- 4H-ZnS (P63mc), +1.5% biaxial strain in the (0001) plane: DFT (LDA) harmonic mean of the directional hole effective masses 0.374 m_e, strain-induced change in total energy 4.427 meV/atom, average in-plane stress (tensile positive) 2.474 GPa [measured: unstrained ZnS (phase not stated): hole mass 0.59 m_e]
- Ga4Al2P3Sb3 (#115): DFT-PBE atomic volume 25.2 A^3/atom
- gamma-Nb4N3 (#139), ε_biax = +1% in the (001) plane: DFT-PBEsol relative change in the (001) interplanar spacing -0.413 %
- NbVS3Te (P3m1): PBE+D3(BJ) atomic volume 19.3 A^3/atom